DFT results

We ran r2SCAN+rVV10 on one Xe atom in SiN:H (amorphous, H content 20 at.%, model Si₄₄N₆₂H₂₆) (lowest-energy site in one cell, centered 0.73 Å from the nearest atom of the pristine glass, shortest contact Xe–H 2.42 Å) (remark: not checked against measurements; the glass is a bond-switching model; counted from a lower form of the glass) and found that its insertion energy (from the gas phase, negative when bound) is 0.78 eV and its vibrational zero-point contribution to the solution energy E_sol is 0.02 eV.
When diethyl sulfide adsorbed on bare Mo(110) (1.12 nm² cell) is calculated with transition-state theory on optB88-vdW//r2SCAN+rVV10 (remark: not checked against measurements), the Arrhenius E_des for intact molecular desorption at 250 °C is 2.02 eV, the log10 k_des (k_des in s⁻¹) for desorption of the intact molecule at 150 °C is -6.9, the log10 k_des (k_des in s⁻¹) for desorption of the intact molecule at 250 °C is -2.3, the log10 k_des (k_des in s⁻¹) for desorption of the intact molecule at 350 °C is 0.8 and the log10 k_des (k_des in s⁻¹) for desorption of the intact molecule at 450 °C is 3.1.
When Hf(NO3)4 adsorbed on amorphous Ta2O5 with 4.7 OH per nm² (1.27 nm² cell) is calculated with transition-state theory on HSE06-D3(BJ)//r2SCAN+rVV10 (remark: not checked against measurements; one patch of a glass that a learned potential made; the slab has a lower form), the Arrhenius E_des for intact molecular desorption at 250 °C is 2.37 eV, the log10 k_des (k_des in s⁻¹) for desorption of the intact molecule at 150 °C is -7.8, the log10 k_des (k_des in s⁻¹) for desorption of the intact molecule at 250 °C is -2.4, the log10 k_des (k_des in s⁻¹) for desorption of the intact molecule at 350 °C is 1.3 and the log10 k_des (k_des in s⁻¹) for desorption of the intact molecule at 450 °C is 3.9.
When an O atom (bonded to 3 Ga; 2.72 Å from the defect) at an O vacancy holding two H (charge +2; as one H on metal and a hydroxyl; the missing O was bonded to 3 Ga; nearest metals Ga at 1.8 Å, Ga at 1.9 Å, Ga at 2.4 Å, Ga at 3.1 Å and Ga at 3.5 Å) in amorphous Ga2O3 is calculated with r²SCAN (remark: such values missed their lab check; a learned potential made the glass), the C_Q (e²qQ/h) of ¹⁷O is 4.79 MHz and the electric field gradient asymmetry parameter is 0.51.
When a surface Ru atom (bonded to 9 Ru, and to O of the adsorbate; 0.1 Å above the adsorbate-free surface's top heavy atom; one of 3 alike) beside adsorbed atomic O on clean Ru(0001) surface (adsorbate coverage of 0.99 per nm²) is calculated with r2SCAN+rVV10, the minimum Ru–Ru bond length is 2.58 Å, the largest bond length d(Ru–Ru) is 2.87 Å and the ruthenium–oxygen bond distance to the adsorbate is 1.98 Å.
We ran PBEsol on rescaled r2SCAN geometries on an extra B atom in amorphous Ta2N (mean over cells, without zero-point energy) (remark: not checked against measurements; an unconverged hop may be higher; for H in metallic glasses such barriers are mostly above the measured ones; a learned potential made the glass) and found that its activation energy of permeation (per atom, from α-rhombohedral B) is 1.47 eV and its energy barrier to diffusion E_diff is 2.95 eV.
When a Si dangling bond (backed by two Si and one O) near the interface of HfO2/SiO2 on Si(001) (0.6 Å into the Si from interface 1, the upper (001) face of Si against SiO2, total charge 0, reaction: Si-H + H2O → Si-OH + H2) is calculated with r²SCAN (remark: one path at one site in one model; not checked against measurements), the forward reaction barrier is 3.27 eV.
When Al,Ge-codoped polar orthorhombic (Pca2_1) Hf₀.₅Zr₀.₅O₂ with Al on 6.25% and Ge on 3.12% of the cation sites and compensating vacancies on 1.56% of the O sites (fully relaxed, one Zr₁₅Hf₁₄Al₂GeO₆₃ special quasirandom structure (SQS), single-domain, x_1 along the long axis and x_3 along P, with P referenced to fluorite) is calculated with r²SCAN (remark: not checked against measurements), the d33,f piezo coefficient of a clamped thin film (c-axis direction) is -3.88 pm/V.
We ran GGA-PBEsol on wurtzite-type AlN with scandium on 16.7% of the cation sites, filling adjoining basal planes sequentially (no applied stress or strain, Al₄₀Sc₈N₄₈ cell, mono-domain) and found that its elastic constant C11 is 331 GPa, its elastic constant C12 is 130 GPa, its elastic constant C13 is 119 GPa, its elastic constant C33 is 291 GPa and its elastic constant C44 is 87 GPa.
We ran B3LYP-D4/C-PCM on the transition state in the aqueous cleavage of the Si-O bond of Si(CH3)3-OSi(CH3)2(OSi(CH3)3) by acid hydrolysis with H3O⁺ (3 further explicit waters, etchant at 1 mol/L, direct path with no adduct; at this point: Si-O forms and Si-O breaks) and found that its Si-O bond distance (bond to the leaving group) is 1.862 Å, its imag. freq. (abs. value) is 71 cm^-1, its length of the partially formed Si-O bond is 2.434 Å and its ∠(incoming group···central atom–leaving group) is 179 °.
When SrSn₃ [No. 166] (at the r2SCAN equilibrium geometry) is calculated with HSE, the average carrier speed at the Fermi level is 6.85 ×10⁵ m/s.
When Ta(N(CH₃)₂)2/Al₃Ta(110) (Al-terminated) is calculated with r2SCAN+rVV10//rev-vdW-DF2 (remark: the same calculation in rev-vdW-DF2 missed its lab check), the formation energy (reference phases: Ta(s), CH₄(g), NH₃(g), H₂(g)) is 3.14 eV.
We ran r2SCAN+rVV10 on the reaction Al* + 3 F* + SiI4(g) → Al vacancy + AlF2I(g) + SiFI3(g) at a top Al atom (originally bonded to 3 O and 3 F) on α-Al₂O₃(0001) slab with a fluorinated surface holding 15.3 F per nm² (lateral cell area of 1.37 nm²) (remark: this method missed its lab check on which materials etch) and found that its overall reaction energy per atom removed is 4.60 eV.
When a Ga atom (neighbours O at 1.80, 1.87, 1.88 and 2.01 Å; nearest metal Ga at 3.13 Å; 3.59 Å from the defect) at an O vacancy (charge +1; the missing O was bonded to 3 Ga; nearest metals Ga at 1.8 Å, Ga at 2.0 Å, Ga at 2.2 Å, Zn at 2.9 Å and Ga at 2.9 Å) in amorphous 1:4:1 indium-gallium-zinc oxide is calculated with r²SCAN (remark: a learned potential made the glass; it may ionize in a larger cell; this form is never the stable one in HSE06), the s-orbital spin population in the atom's PAW sphere is 0.006 electrons, the p-orbital spin population in the atom's PAW sphere is 0.003 electrons and the d contribution to the atomic spin moment inside the PAW sphere is 0.000 electrons.
When the point defect Re_Si in β-trisilicon tetranitride [No. 176] (total magnetization (μB): 1 for q = +2, 2 for q = +1) is calculated with r²SCAN (remark: such values missed their lab check), the E_rel (q = +2, from the q = +1 geometry) is 0.69 eV, the HR factor, q = +2, starting at the q = +1 geometry is 16, the effective vibrational energy ħΩ of the charge +2 state along the +2/+1 configuration coordinate is 33 meV, the E_rel (q = +1, from the q = +2 geometry) is 0.72 eV, the HR factor, q = +1, starting at the q = +2 geometry is 16 and the effective vibrational energy ħΩ of the charge +1 state along the +2/+1 configuration coordinate is 35 meV.
We ran ωB97M-V//PBE0-D3(BJ) on the gas-phase reaction Nb(NMe2)5 + NH3 → Nb(NH2)(NMe2)4 + HNMe2 (remark: not checked against measurements) and found that its reaction enthalpy at 298 K is -1.9 kJ mol⁻¹, its free energy change ΔG for the reaction at 298 K, 1 bar is -14 kJ mol⁻¹, its free energy change ΔG for the reaction at 500 K, 1 bar is -22 kJ mol⁻¹ and its free energy change ΔG for the reaction at 700 K, 1 bar is -30 kJ mol⁻¹.
We ran RPBE on rescaled r2SCAN geometries on F migration by the interstitial mechanism in TaN [P-6m2] (remark: not checked against measurements; a lower path may have been missed) and found that its 3D migration energy barrier Em without zero-point correction is 4.31 eV and its activation energy for three-dimensional migration including r2SCAN zero-point energy is 4.27 eV.
We ran r2SCAN-D4//ωB97X-D3(BJ) on the gas-phase reaction MoOCl4 + cyclo[OSiH2OSiH2OSiH2OSiH2] → MoO(OSiH2OSiH2OSiH2OSiH2Cl)Cl3 (second reactant: a molecular model of a siloxane ring of four Si; surface modeled: silica) (remark: not checked against measurements) and found that its H(TS) − H(separated reactants) at 298 K on the singlet (S = 0) surface is 62.4 kJ mol⁻¹.
When an O atom (bonded to 1 In, 2 Ga and 2 Zn at 1.95 to 2.52 Å) in InGaZnO₄ with an amorphous structure (undefected host, quenched structure no. 6) is calculated with r2SCAN with semicore states (remark: such values missed their lab check; a learned potential made the glass), the C_Q (e²qQ/h) of ¹⁷O is 1.48 MHz.
We ran GGA-PBEsol on a supported Co_4 cluster on bare TiN(111), Ti-terminated (before reaction with the surface) (remark: the same calculation in r2SCAN+rVV10 missed its lab check; the slab's magnetism may be an artefact; its magnetic state differs between methods) and found that its energy of the heaped or upright form less the flat-lying form is 1.63 eV.
When gaseous Rh(NMe2)3 (name: tris(dimethylamido)rhodium) is calculated with PBE0-D3(BJ)//ωB97X-D3(BJ) (remark: not checked against measurements), the IP_vert is 6.59 eV, the electron affinity E(optimized neutral) − E(optimized anion) is 0.50 eV and the vertical detachment energy of the anion is 1.46 eV.
We ran r2SCAN+rVV10//rev-vdW-DF2 on Al(CH₃CH(CH₂)CH₃)3* + ScI₃* → Al(CH₃CH(CH₂)CH₃)3I* + ScI₂* on the Al/Sc-terminated Al₃Sc(111) surface (remark: the same calculation in rev-vdW-DF2 missed its lab check; no saddle, and the path may rise further; the top lies below the separated reactants or products) and found that its activation energy along the proposed path, from separately adsorbed reactants is 0.88 eV.
We ran HSE on Ti on Mo's site beside an adatom of H in free-standing monolayer 2H-MoSe2 (remark: the same atoms are lower as another defect; such sites, shapes and spins missed their lab check) and found that its total spin moment, charge state 0 is 1 μ_B, its nearest-neighbor distance of the Ti atom (to H) in the 0 charge state is 1.92 Å, its q_Bader(Ti), charge state 0 is 1.58 e, its nearest-neighbor distance of the H atom (to Se) in the 0 charge state is 1.58 Å, its q_Bader(H), charge state 0 is -0.08 e and its total spin moment, charge state -1 is 0.0 μ_B.
We ran LAK on r2SCAN geometries on an In atom (bonded to 6 O; 2.75 Å from the defect) at interstitial H (charge +1; as a hydroxyl; nearest metals In at 2.4 Å, In at 2.6 Å, In at 2.8 Å, In at 2.9 Å and In at 3.4 Å) in amorphous 3:1:2 indium-gallium-zinc oxide (remark: such values missed their lab check, which had only other elements; a learned potential made the glass) and found that its C_Q(¹¹⁵In) is -290 MHz.
We ran RPBE on Cl solute atom at the [001] symmetric tilt Σ5 (310) grain boundary in face-centred cubic Cu (areal solute density 1/0.81 nm⁻²) (remark: only its sign in r2SCAN was checked against measurements) and found that its Rice-Wang strengthening energy per solute atom (positive = strengthening, negative = embrittling), solute in its most stable site on either fracture surface is -2.74 eV.
When the gas-phase ligand-exchange reaction NbBr₅ + BH₃ → NbHBr₄ + BH₂Br is calculated with r2SCAN-D4//ωB97X-D3(BJ) (remark: not checked against measurements), the enthalpy of reaction at 298 K is 12.5 kJ mol⁻¹.
When an isolated pair of neutral Sr and Pd atoms (lowest electronic state found, classical scattering by the repulsive part of the potential, by centre-of-mass energy) is calculated with scalar-relativistic MP2 (remark: not checked against measurements), the elastic momentum-transfer cross section Qm at 100 eV is 4.61 Å² and the elastic momentum-transfer cross section Qm at 300 eV is 3.03 Å².
When C randomly substituted for Si in NiSi (nickel monosilicide) [No. 62] (c = 12.0/100 per lattice site, or 24% relative to Si sites only, static ions, directional average) is calculated with PBEsol + Kubo-Greenwood (remark: not checked against measurements; many defects may have changed form on relaxing; not fully relaxed), the residual (zero-temperature) resistivity is 114 uOhm cm and the ratio of residual resistivity ρ0 to defect content is 9.5 μΩ cm per % of sites.
When a surface Al atom (bonded to 6 Al, and to C of the adsorbate; 0.3 Å above the adsorbate-free surface's top heavy atom) beside intact adsorbed acetylacetone (enol) on clean Al(111) surface (adsorbate coverage of 0.91 per nm²) is calculated with r2SCAN on r2SCAN+rVV10 geometries, the Bader charge on Al in the ground state is 0.71 e and the final-state partial charge on Al from Bader analysis, including the charge of the core hole is -0.62 e.
We ran transition-state theory on HSE06-D3(BJ)//r2SCAN+rVV10 on the reaction O-H* + Ru(EtCp)2 → O-Ru(EtCp)* + EtCpH (Ru(EtCp)2 = bis(ethylcyclopentadienyl)ruthenium) at a full inhibitor layer of aniline (bound by aniline + OH* → C6H6N* + H2O; 2.7 per nm²), less one molecule per cell, on amorphous TiO2 with 4.1 OH per nm² (1.46 nm² cell, gas at 10 Pa) (remark: not checked against measurements; an unconfirmed saddle; one patch of a glass that a learned potential made; the separated products may be too high; with estimated vibrations) and found that its log10 of the net turnover frequency in s⁻¹ at 150 °C, neglecting competing reactions is -12.6, its log10 of the net turnover frequency in s⁻¹ at 250 °C, neglecting competing reactions is -10.1 and its log10 of the net turnover frequency in s⁻¹ at 350 °C, neglecting competing reactions is -8.5.
When the second transition state in the aqueous cleavage of the Si-F bond of SiH2(SiH3)-F (a cluster model of silicon after a halogen's etch) by OH⁻ (3 further explicit waters, etchant at 1 mol/L, associative path; at this point: Si-F breaks) is calculated with ωB97M-V/SMD//B3LYP-D4, the Wiberg index of the scissile Si–F bond to the leaving group is 0.20, the partial charge on the central Si from IAO population analysis is 0.89 e and the leaving-fluorine IAO charge is -0.67 e.
We ran B2GP-PLYP-D3(BJ)//ωB97X-D3(BJ) on the gas-phase dissociative electron attachment e⁻ + WMe6 → WMe5 + CH3⁻ (remark: not checked against measurements) and found that its Eth (thermochemical, 0 K) is 1.60 eV.